DFT results

With r2SCAN+rVV10, we obtain for C20H14BN (P21) an energy spacing of the two uppermost valence bands of 0.04 eV. With r2SCAN, we obtain for Li2RaSiS4 (I-42m) an energy spacing of the two uppermost valence bands of 0.22 eV. Calculations on ZrH2I2Br2 (C2/m) with r2SCAN+rVV10 yield an energy spacing of the two uppermost valence bands of 0.05 eV. Calculations on RuAs3 (P-1) with r2SCAN yield an energy spacing of the two uppermost valence bands of 0.07 eV. Calculations on Rb3TeO4F (P-43m) with r2SCAN yield an energy spacing of the two uppermost valence bands of 0.00 eV. Calculations on Li2WO4-IV (C2/c) with r2SCAN yield an energy spacing of the two uppermost valence bands of 0.09 eV. Calculations on Y4MgS7 (Cm) with r2SCAN yield an energy spacing of the two uppermost valence bands of 0.30 eV. Calculations on C2H12MoN6O4 (P21/m) with r2SCAN+rVV10 yield an energy spacing of the two uppermost valence bands of 0.00 eV.